HSE run on Al4PbV7C4 (P-6m2, no. 187), middle pair finished: density of states N(E) averaged over approximately EF ± 0.4 eV = 0.432 states/eV per atom
r2SCAN+SOC run on PtIrBa2Ge (P4/nmm, no. 129) finished: density of states N(E) averaged over approximately EF ± 0.4 eV = 0.395 states/eV per atom
SCAN+rVV10 run on Nb4WSe10 (Cm) finished: density of states N(E) averaged over approximately EF ± 0.4 eV = 0.589 states/eV per atom
SOGGA run on Ga2CuSc2 (P4/mbm, no. 127) finished: density of states N(E) averaged over approximately EF ± 0.4 eV = 0.655 states/eV per atom
r²SCAN run on Sn4Rh3 (R-3m, no. 166), rhodium-site silver (next to 2 Rh and 6 Sn), site fraction 1/12 finished: density of states N(E) averaged over approximately EF ± 0.4 eV = 0.392 states/eV per atom
HSE run on HfPd6Al (P4/mmm) finished: density of states N(E) averaged over approximately EF ± 0.4 eV = 0.242 states/eV per atom
r²SCAN run on Mn3GeC (Pm-3m, no. 221), germanium-site tin, site fraction 1/7 finished: density of states N(E) averaged over approximately EF ± 0.4 eV = 0.520 states/eV per atom, near-EF spin polarization = -41.98 %, total magnetization of the cell = 74.06 Bohr magnetons, maximum site-projected spin moment = 3.351 Bohr magnetons
rev-vdW-DF2 run on SnGe13C2 (Cm, no. 8), neutral carbon vacancy (site 1 of 2), calculated in a cell of 48 atoms finished: density of states N(E) averaged over approximately EF ± 0.4 eV = 0.167 states/eV per atom
HSE run on Ru2Y2BSi2 (C2/m, no. 12) finished: density of states N(E) averaged over approximately EF ± 0.4 eV = 0.300 states/eV per atom
optPBE-vdW run on TiZrHf4N6 (P3, no. 143), neutral interstitial nitrogen, calculated in a cell of 36 atoms finished: density of states N(E) averaged over approximately EF ± 0.4 eV = 0.267 states/eV per atom
WC run on Zr5BSn3 (P63/mcm, no. 193) finished: density of states N(E) averaged over approximately EF ± 0.4 eV = 0.621 states/eV per atom
v2-sregTM run on Hf3B2Bi (P63/mmc) (remark: doubtful) finished: density of states N(E) averaged over approximately EF ± 0.4 eV = 0.405 states/eV per atom
rev-vdW-DF2 run on La2RhIn8 (P4/mmm), Ag substituting for In (site 2 of 3), 6.25% Ag (remark: doubtful: the average over energy may be far from the value at the Fermi level itself, and can even change the other way) finished: density of states N(E) averaged over approximately EF ± 0.4 eV = 0.430 states/eV per atom
mBEEF run on SnGe2Si4 (P1, no. 1) finished: density of states N(E) averaged over approximately EF ± 0.4 eV = 0.073 states/eV per atom
r2SCAN+D3(BJ)-ATM run on Ti2CSi (P63/mmc, no. 194), neutral interstitial carbon, calculated in a cell of 32 atoms finished: density of states N(E) averaged over approximately EF ± 0.4 eV = 0.335 states/eV per atom
rMS-RPBEl run on Ga2Al3O8 (C2/m) finished: density of states N(E) averaged over approximately EF ± 0.4 eV = 0.386 states/eV per atom
GGA-PBEsol run on Cu2HgGeSe2Te2 (C2), I substituting for Te, 1 in 8 finished: density of states N(E) averaged over approximately EF ± 0.4 eV = 0.172 states/eV per atom
HSE run on Ni2TiNa2S4 (P-1, no. 2), nickel-site platinum, site fraction 1/6 (remark: doubtful: the cell isn't fully relaxed) finished: density of states N(E) averaged over approximately EF ± 0.4 eV = 0.054 states/eV per atom
GGA-PBEsol run on RhCuGe (P-62m, no. 189) finished: density of states N(E) averaged over approximately EF ± 0.4 eV = 0.320 states/eV per atom
GGA-PBEsol run on Cu2NiCo (P3m1, no. 156), nickel-site aluminum (next to 6 Cu and 6 Ni), 12.5% Al doping finished: density of states N(E) averaged over approximately EF ± 0.4 eV = 0.702 states/eV per atom, near-EF spin polarization = -32.62 %, total magnetization of the cell = 14.73 Bohr magnetons, maximum site-projected spin moment = 1.676 Bohr magnetons
LDA run on Al5Cu2 (R-3m, no. 166) finished: density of states N(E) averaged over approximately EF ± 0.4 eV = 0.348 states/eV per atom
r2SCAN+SOC run on Zr2Rh2Ag (P4/mbm) finished: density of states N(E) averaged over approximately EF ± 0.4 eV = 0.639 states/eV per atom
LDA run on AlIn5N4As2 (P3m1, no. 156), indium-site lead (site 1 of 5), site fraction 1/15 finished: density of states N(E) averaged over approximately EF ± 0.4 eV = 0.168 states/eV per atom
GGA-PBEsol run on Ir5Pd (P-3m1) finished: density of states N(E) averaged over approximately EF ± 0.4 eV = 1.038 states/eV per atom
HSE06+D3(BJ) run on SnZrS2Te2 (P3m1, no. 156), tin-site gallium (next to 6 S), site fraction 1/8 finished: density of states N(E) averaged over approximately EF ± 0.4 eV = 0.195 states/eV per atom
MS-B86bl run on ZnCu2Au (P4/mmm, no. 123), neutral copper antisite on the zinc site, calculated in a cell of 32 atoms finished: density of states N(E) averaged over approximately EF ± 0.4 eV = 0.300 states/eV per atom
r2SCAN+rVV10 run on Bi2CoSc3Zr2Hf (Amm2, no. 38) finished: density of states N(E) averaged over approximately EF ± 0.4 eV = 0.789 states/eV per atom, excess enthalpy over a mechanical mixture of Amm2 Hf4Zr2CoBi2 and Amm2 Zr2Sc4CoBi2 = 44.46 meV atom⁻¹
MS-B86bl run on purple gold (Al2Au), aluminum-site platinum, site fraction 1/16 finished: density of states N(E) averaged over approximately EF ± 0.4 eV = 0.340 states/eV per atom
OFR2 run on NiCo2Fe5 (I4/mmm, no. 139) finished: density of states N(E) averaged over approximately EF ± 0.4 eV = 0.748 states/eV per atom, near-EF spin polarization = -56.44 %, maximum site-projected spin moment = 2.748 Bohr magnetons
HSE run on Y3PdZn2 (P4/mmm) finished: density of states N(E) averaged over approximately EF ± 0.4 eV = 0.553 states/eV per atom
GGA-PBEsol run on Hf3Si2 (P4/mbm, no. 127), hafnium-site platinum (4-fold site), site fraction 1/24 finished: density of states N(E) averaged over approximately EF ± 0.4 eV = 0.628 states/eV per atom
GGA-PBEsol run on AgAu4 (I4/mmm, no. 139), neutral gold vacancy (next to 12 Au), calculated in a cell of 25 atoms finished: density of states N(E) averaged over approximately EF ± 0.4 eV = 0.260 states/eV per atom